Calculated properties

1. InGaAlSb3 (space group P3m1): RPBE mean atomic volume 33 Å3/atom